[HSE06@PBE] hexagonal WMo3Te8 (P-6m2, #187), -2% uniaxial strain along [11-20]: theoretical smallest valence-to-conduction band gap at the same k-point = 1.432 eV
[GW (G₀W₀@PBE)] zincblende InP (F-43m, #216), +3.6% shear strain between [110] and [001]: theoretical smallest valence-to-conduction band gap at the same k-point = 1.060 eV; vs measured: unstrained InP (sphalerite, F-43m): band gap 1.35 eV (at Γ)
[HSE06] rhombohedral Cu3TeS3Cl (R3m, #160), -1.6% biaxial strain in the (0001) plane: theoretical smallest valence-to-conduction band gap at the same k-point = 1.972 eV
[TPSS] monoclinic GeZrO4 (P21/m, #11), -2% uniaxial strain along [010]: theoretical smallest valence-to-conduction band gap at the same k-point = 3.923 eV
[HSEsol] monoclinic AlB2N3 (C2/m, #12): theoretical smallest valence-to-conduction band gap at the same k-point = 4.180 eV
[HSE03] monoclinic La2LuAlO6 (Pm, #6): theoretical smallest valence-to-conduction band gap at the same k-point = 4.654 eV
[LDA] trigonal ZnGe2HfO5 (P3m1, #156): theoretical smallest valence-to-conduction band gap at the same k-point = 0.315 eV
[HSE06@PBE] cubic SrZrO3 (Pm-3m): theoretical smallest valence-to-conduction band gap at the same k-point = 5.588 eV